Computed values

| crystal | symmetry | case | method | remark | ΔE vs. ferromagnetic start [meV per Cr atom] |
|---|---|---|---|---|---|
| cubic double perovskite NbCrSr2O6 | - | nonmagnetic calculation | rSCAN | doubtful: it includes the strain energy of another functional's geometry | 1998 |
| tetragonal CrZr2NbN4 (chromium zirconium niobium nitride) | I-4m2, #119 | nonmagnetic calculation | RPA@PBEsol | doubtful: it includes the strain energy of another functional's geometry | 347.0 |
| tetragonal La3Cr2N6 (lanthanum chromium nitride) | I4/mmm, #139 | nonmagnetic calculation | AM05 | doubtful: it includes the strain energy of another functional's geometry | -48.45 |
| monoclinic BaAgCrTe3 (barium silver chromium telluride) | P2_1/m, #11 | nonmagnetic calculation | MS1 | doubtful: it includes the strain energy of another functional's geometry | 2197 |
| orthorhombic Cr2Te2BrI | Pmm2, #25 | ferromagnetic (010) sheets with alternating magnetization | LDA | doubtful: it includes the strain energy of another functional's geometry | 79.72 |
| triclinic CrPtF6 (chromium platinum fluoride) | P-1, #2 | ferromagnetic (100) sheets with alternating magnetization | HSE06 | doubtful: it includes the strain energy of another functional's geometry | -13.68 |
| monoclinic Cr3Pd7 intermetallic | C2/m, #12 | nonmagnetic calculation | LDA | doubtful: it includes the strain energy of another functional's geometry | 60.51 |
| monoclinic CrIBr2 | C2, #5 | ferromagnetic (100) sheets with alternating magnetization | HSE06 | doubtful: it includes the strain energy of another functional's geometry | 14.20 |
| Sb2CrO2S3 | I4/mmm | spins alternating (110) planes | HISS | doubtful: it includes the strain energy of another functional's geometry | 88.47 |
| monoclinic Cr2Pd3Pt5 intermetallic | Pm, #6 | ferromagnetic (001) sheets with alternating magnetization | PBEsol+SOC | doubtful: it includes the strain energy of another functional's geometry | -249.9 |
| rhombohedral LaCr4Se8 (lanthanum chromium selenide) | R-3m, #166 | nonmagnetic calculation | LAK | doubtful: it includes the strain energy of another functional's geometry | 2247 |